1. amorphous In-Ga-Zn oxide (In:Ga:Zn = 2:1:2), O atom (bonded to 1 In, 1 Ga and 1 Zn; 3.47 Å from the defect) at an O vacancy (charge +2; the missing O was bonded to 2 In, 1 Ga and 1 Zn; nearest metals Zn at 2.0 Å, Ga at 2.4 Å, In at 2.4 Å, In at 2.4 Å and Zn at 3.2 Å): HSE06 on r²SCAN geometries (remark: such values missed their lab check; a learned potential made the glass; includes a lasting rearrangement of the glass) ¹⁷O quadrupolar coupling constant C_Q 4.81 MHz
2. In$_{2}$O$_{3}$ in the amorphous phase, O atom (bonded to 4 In; 3.08 Å from the defect) at an O vacancy (charge 0; the missing O was bonded to 3 In; nearest metals In at 1.7 Å, In at 2.0 Å, In at 2.6 Å, In at 3.8 Å and In at 3.8 Å): r²SCAN (remark: such values missed their lab check; a learned potential made the glass; it may ionize in a larger cell) ¹⁷O quadrupolar coupling constant C_Q -1.87 MHz, EFG asymmetry parameter η 0.45
3. amorphous Ga-Zn oxide (Ga:Zn = 5:1), O atom (bonded to 1 Ga and 2 Zn at 1.82 to 2.01 Å), defect-free, quenched sample 1: LAK on r²SCAN geometries (remark: such values missed their lab check; a learned potential made the glass) ¹⁷O quadrupolar coupling constant C_Q 5.97 MHz
4. a-In–Ga–Zn–O with cation ratio In:Ga:Zn = 3:2:1, O atom (bonded to 3 In and 1 Ga at 1.87 to 2.27 Å), defect-free quenched configuration #1: r²SCAN (remark: such values missed their lab check; a learned potential made the glass; the sign means little, as η is near 1) ¹⁷O quadrupolar coupling constant C_Q -3.31 MHz, EFG asymmetry parameter η 0.97
5. amorphous indium zinc oxide with an atomic In:Zn ratio of 1:5, O atom (bonded to 2 In and 2 Zn; 3.14 Å from the defect) at interstitial H (charge -1; as a hydroxyl; nearest metals Zn at 2.4 Å, Zn at 2.5 Å, In at 2.6 Å, Zn at 2.7 Å and In at 2.9 Å): HSE06 on r²SCAN geometries (remark: such values missed their lab check; a learned potential made the glass; it may ionize in a larger cell; metals trap two of the electrons, and in HSE06 such forms are almost never as stable as charge +1) ¹⁷O quadrupolar coupling constant C_Q -2.59 MHz
6. amorphous In-Ga-Zn oxide (In:Ga:Zn = 1:3:2), O atom (neighbours Ga at 1.83 Å (which has 4 O), Ga at 1.85 Å (4 O), Zn at 1.94 Å (5 O); 2.35 Å from the defect) at interstitial H (charge -1; as H on metal; nearest metals Zn at 1.6 Å, In at 2.1 Å, Ga at 2.4 Å, Ga at 3.1 Å and Ga at 3.2 Å): r²SCAN (remark: such values missed their lab check; a learned potential made the glass; usually not the lowest form at this charge; includes a lasting rearrangement of the glass) ¹⁷O quadrupolar coupling constant C_Q 4.72 MHz, EFG asymmetry parameter η 0.85
7. melt-quenched amorphous InGaZnO$_{4}$ (quench rate 3 K/ps), O atom (neighbours Zn at 1.96 Å (which has 4 O), In at 2.04 Å (4 O), In at 2.13 Å (6 O), Zn at 2.15 Å (3 O); 2.62 Å from the defect) at an O vacancy (charge 0; the missing O was bonded to 1 In, 1 Ga and 2 Zn; nearest metals Zn at 1.7 Å, Ga at 1.8 Å, Zn at 2.3 Å, In at 2.4 Å and Zn at 2.9 Å): LAK on r²SCAN geometries (remark: such values missed their lab check; a learned potential made the glass) ¹⁷O quadrupolar coupling constant C_Q -3.20 MHz, EFG asymmetry parameter η 0.79
8. a-In–Ga–Zn–O with cation ratio In:Ga:Zn = 4:2:3, O atom (bonded to 2 In and 2 Zn at 2.00 to 2.21 Å), defect-free quenched configuration #1: r²SCAN (remark: such values missed their lab check; a learned potential made the glass) ¹⁷O quadrupolar coupling constant C_Q 2.80 MHz, EFG asymmetry parameter η 0.84
9. amorphous indium gallium oxide with an atomic In:Ga ratio of 3:1, O atom (bonded to 3 In; 3.42 Å from the defect) at an O vacancy (charge 0; the missing O was bonded to 1 In and 2 Ga; nearest metals Ga at 1.6 Å, Ga at 1.9 Å, In at 2.0 Å, Ga at 3.2 Å and In at 3.2 Å): HSE06 on r²SCAN geometries (remark: such values missed their lab check; a learned potential made the glass) ¹⁷O quadrupolar coupling constant C_Q 5.66 MHz
10. amorphous gallium zinc oxide with an atomic Ga:Zn ratio of 2:1, O atom (bonded to 3 Ga; 3.27 Å from the defect) at interstitial H (charge +1; as a hydroxyl; nearest metals Ga at 2.4 Å, Ga at 2.5 Å, Zn at 2.8 Å, Zn at 2.9 Å and Zn at 3.3 Å): r²SCAN (remark: such values missed their lab check; a learned potential made the glass; includes a lasting rearrangement of the glass) ¹⁷O quadrupolar coupling constant C_Q 5.09 MHz, EFG asymmetry parameter η 0.31
11. amorphous In-Ga-Zn oxide (In:Ga:Zn = 3:1:1), O atom (bonded to 3 In and 1 Ga; 2.86 Å from the defect) at interstitial H (charge -1; as H on metal; nearest metals In at 1.8 Å, In at 2.2 Å, Ga at 2.6 Å, In at 2.8 Å and In at 3.4 Å): HSE06 on r²SCAN geometries (remark: such values missed their lab check; a learned potential made the glass; usually not the lowest form at this charge; includes a lasting rearrangement of the glass) ¹⁷O quadrupolar coupling constant C_Q -3.07 MHz
12. amorphous indium zinc oxide with an atomic In:Zn ratio of 1:1, O atom (bonded to 2 In and 2 Zn; 3.50 Å from the defect) at an O vacancy holding one H (charge +1; as H on metal; the missing O was bonded to 4 In; nearest metals In at 2.1 Å, In at 2.2 Å, In at 2.2 Å, In at 2.4 Å and Zn at 3.5 Å): r²SCAN (remark: such values missed their lab check; a learned potential made the glass) ¹⁷O quadrupolar coupling constant C_Q -4.29 MHz, EFG asymmetry parameter η 0.66
13. Ga$_{2}$O$_{3}$ in the amorphous phase, O atom (bonded to 3 Ga; 2.37 Å from the defect) at an O vacancy (charge +2; the missing O was bonded to 3 Ga; nearest metals Ga at 2.4 Å, Ga at 2.4 Å, Ga at 3.0 Å, Ga at 3.2 Å and Ga at 3.5 Å): HSE06 on r²SCAN geometries (remark: such values missed their lab check; a learned potential made the glass; includes a lasting rearrangement of the glass) ¹⁷O quadrupolar coupling constant C_Q 5.69 MHz
14. amorphous In-Ga-Zn oxide (In:Ga:Zn = 2:2:1), O atom (bonded to 2 Ga and 1 Zn; 3.33 Å from the defect) at interstitial H (charge +1; as a hydroxyl; nearest metals Ga at 2.3 Å, Zn at 2.5 Å, Zn at 2.9 Å, In at 3.0 Å and In at 3.1 Å): r²SCAN (remark: such values missed their lab check; a learned potential made the glass) ¹⁷O quadrupolar coupling constant C_Q 5.51 MHz, EFG asymmetry parameter η 0.73
15. a-In–Ga–Zn–O with cation ratio In:Ga:Zn = 10:1:1, O atom (bonded to 4 In; 3.03 Å from the defect) at interstitial H (charge -1; as a hydroxyl; nearest metals Zn at 2.3 Å, Ga at 2.4 Å, In at 2.6 Å, In at 2.6 Å and In at 2.9 Å): r²SCAN (remark: such values missed their lab check; a learned potential made the glass; it may ionize in a larger cell; metals trap two of the electrons, and in HSE06 such forms are almost never as stable as charge +1; includes a lasting rearrangement of the glass) ¹⁷O quadrupolar coupling constant C_Q 2.00 MHz, EFG asymmetry parameter η 0.89
16. amorphous indium gallium oxide with an atomic In:Ga ratio of 1:1, O atom (bonded to 4 In at 2.18 to 2.35 Å), defect-free quenched configuration #1: HSE06 on r²SCAN geometries (remark: such values missed their lab check; a learned potential made the glass) ¹⁷O quadrupolar coupling constant C_Q 1.90 MHz